formula, symmetry, case, functional, remark, result
Pd5AuSn2, Amm2, at 12 GPa, r2SCAN+SOC, -, average DOS within approximately ±0.2 eV of the Fermi level 0.326 states/eV per atom
Se5TaV, #107, cell parameters taken from TaNbSe5, DFT (LDA), -, average DOS within approximately ±0.2 eV of the Fermi level 0.735 states/eV per atom; largest local spin magnetic moment μ_spin 0.000 Bohr magnetons
GaZr, P-6m2, on the lattice of HfZr, DFT-PBE, -, average DOS within approximately ±0.2 eV of the Fermi level 1.243 states/eV per atom; mean Fermi velocity ⟨vF⟩ 3.288 10⁵ m/s
ordered Zr0.25Ti0.75Si, #6, -, DFT-PBE, -, average DOS within approximately ±0.2 eV of the Fermi level 0.312 states/eV per atom
CoCu, #194, uniaxially strained by +0.8% along [1-100], DFT-PBE, -, average DOS within approximately ±0.2 eV of the Fermi level 0.988 states/eV per atom; mean Fermi velocity ⟨vF⟩ 3.212 10⁵ m/s; spin polarization ratio near the Fermi energy -65.24 %; largest local spin magnetic moment μ_spin 1.572 Bohr magnetons
LiSeSnTe, #160, cell parameters taken from AgSnTeSe, PBE+D3(BJ), -, average DOS within approximately ±0.2 eV of the Fermi level 0.348 states/eV per atom; mean Fermi velocity ⟨vF⟩ 5.884 10⁵ m/s
AlCoMoTi, #216, cell parameters taken from TiWMoAl, LDA (VWN), -, average DOS within approximately ±0.2 eV of the Fermi level 1.259 states/eV per atom; spin polarization ratio near the Fermi energy -13.86 %; largest local spin magnetic moment μ_spin 1.402 Bohr magnetons
NaPt2, #227, cell parameters taken from CaPt2, DFT-PBE, -, average DOS within approximately ±0.2 eV of the Fermi level 0.439 states/eV per atom
RbRu2Ge2, Fddd, -, DFT-PBE, doubtful, average DOS within approximately ±0.2 eV of the Fermi level 0.500 states/eV per atom
InPPt2, #31, uniaxially strained by -1% along [001], DFT (LDA), -, average DOS within approximately ±0.2 eV of the Fermi level 0.316 states/eV per atom
GeHgSeTe, #123, -, DFT-PBEsol, -, average DOS within approximately ±0.2 eV of the Fermi level 0.325 states/eV per atom; mean Fermi velocity ⟨vF⟩ 6.318 10⁵ m/s
RuNi, R-3m, -, DFT (LDA), -, average DOS within approximately ±0.2 eV of the Fermi level 1.251 states/eV per atom; mean Fermi velocity ⟨vF⟩ 3.866 10⁵ m/s
C3Ti4, #166, cell parameters taken from Al4C3, DFT-PBEsol, -, average DOS within approximately ±0.2 eV of the Fermi level 0.693 states/eV per atom
hexagonal close-packed Ir, -, -, WC, -, average DOS within approximately ±0.2 eV of the Fermi level 1.181 states/eV per atom
BInSb2, #160, at a pressure of 4.5 GPa, r2SCAN+D4, -, average DOS within approximately ±0.2 eV of the Fermi level 0.188 states/eV per atom; mean Fermi velocity ⟨vF⟩ 4.525 10⁵ m/s
romarchite (OSn), -, -, DFT (LDA), -, average DOS within approximately ±0.2 eV of the Fermi level 0.051 states/eV per atom
InTe, Fm-3m, at 2 GPa, WC, -, average DOS within approximately ±0.2 eV of the Fermi level 0.458 states/eV per atom; mean Fermi velocity ⟨vF⟩ 10.17 10⁵ m/s
ordered Hf0.25Ti0.75N, #12, +4.5% isotropic strain within the (001) plane, DFT-PBEsol, -, average DOS within approximately ±0.2 eV of the Fermi level 0.469 states/eV per atom
CrS4Ta, #65, "[010] axis strained by +1.5%, remaining dimensions unchanged", DFT-PBEsol, -, average DOS within approximately ±0.2 eV of the Fermi level 0.404 states/eV per atom; spin polarization ratio near the Fermi energy 46.09 %; largest local spin magnetic moment μ_spin 2.439 Bohr magnetons; strain energy 2.406 meV/atom; stress along the uniaxial loading direction (positive for tension) 2.895 GPa
EuCdZnP2, P3m1, -, DFT-PBEsol, doubtful, average DOS within approximately ±0.2 eV of the Fermi level 0.324 states/eV per atom; spin polarization ratio near the Fermi energy 86.27 %
HgO3Pb, #155, -, DFT-PBE, doubtful, average DOS within approximately ±0.2 eV of the Fermi level 0.149 states/eV per atom
ordered Ge0.5Si1.5C3, #8, +2.4% biaxial (010) strain at constant perpendicular cell length, optB88-vdW, -, average DOS within approximately ±0.2 eV of the Fermi level 0.128 states/eV per atom
Au2In3, C2/m, at 0.5 GPa, DFT-r2SCAN, -, average DOS within approximately ±0.2 eV of the Fermi level 0.353 states/eV per atom
corundum-type O3Ti2, #167, -, DFT (LDA), doubtful, average DOS within approximately ±0.2 eV of the Fermi level 0.407 states/eV per atom
bcc V, -, at a pressure of 7.5 GPa, SCAN, -, average DOS within approximately ±0.2 eV of the Fermi level 1.623 states/eV per atom; mean Fermi velocity ⟨vF⟩ 4.270 10⁵ m/s
CuMoTi, #216, -, WC, -, average DOS within approximately ±0.2 eV of the Fermi level 1.401 states/eV per atom; mean Fermi velocity ⟨vF⟩ 1.878 10⁵ m/s; spin polarization ratio near the Fermi energy -6.41 %; largest local spin magnetic moment μ_spin 1.005 Bohr magnetons
Ag4CuPdSn2, #6, -0.75% isotropic strain within the (001) plane, vdW-DF-C09, -, average DOS within approximately ±0.2 eV of the Fermi level 0.297 states/eV per atom
Al2CoIr, #225, -, DFT-PBEsol, -, average DOS within approximately ±0.2 eV of the Fermi level 0.437 states/eV per atom; mean Fermi velocity ⟨vF⟩ 3.401 10⁵ m/s
NbMoS2Se2, P-6m2, -, DFT-PBE, -, average DOS within approximately ±0.2 eV of the Fermi level 0.497 states/eV per atom
HfNW, #157, -, DFT-PBE, -, average DOS within approximately ±0.2 eV of the Fermi level 0.290 states/eV per atom
KCuH3, Pm-3m, on the lattice of KCrH3, LDA (VWN), doubtful, average DOS within approximately ±0.2 eV of the Fermi level 0.154 states/eV per atom
ordered Ge0.5Sn0.5PbC, #156, -, DFT-PBE, -, average DOS within approximately ±0.2 eV of the Fermi level 0.434 states/eV per atom